Calculated properties

Calculations on a Zn atom (bonded to 4 O; 2.35 Å from the defect) (the higher in shift of 2 such) at interstitial H (charge -1; as a hydroxyl; nearest metals Zn at 2.3 Å, Zn at 2.3 Å, Zn at 2.6 Å, In at 2.6 Å and In at 2.6 Å) in non-crystalline In-Zn oxide of metal composition In:Zn = 1:5 with DFT-r2SCAN (remark: not checked against measurements; a learned potential made the glass; metals trap two of the electrons, and in HSE06 such forms are almost never as stable as charge +1; without the cell's charged background, about 0.2 eV higher per unit of positive charge; with the core hole its sign may differ) yield an initial-state Zn 1s core-level shift (CLS) from the mean Zn binding energy in the defect-free film of 0.15 eV and an initial-state chemical shift of the Zn 1s XPS binding energy from the same atom's defect-free value of 0.06 eV. Calculations on a Zn atom (bonded to 4 O; 3.04 Å from the defect) at interstitial H (charge +1; as a hydroxyl; nearest metals Ga at 2.5 Å, Zn at 2.6 Å, In at 3.0 Å, Zn at 3.0 Å and Zn at 3.1 Å) in amorphous phase of In-Ga-Zn-O with 1:3:6 cation stoichiometry with DFT-r2SCAN (remark: not checked against measurements; a learned potential made the glass; without the cell's charged background, about 0.2 eV higher per unit of positive charge; with the core hole its sign may differ) yield an initial-state Zn 1s core-level shift (CLS) from the mean Zn binding energy in the defect-free film of 0.36 eV and an initial-state chemical shift of the Zn 1s XPS binding energy from the same atom's defect-free value of 0.11 eV.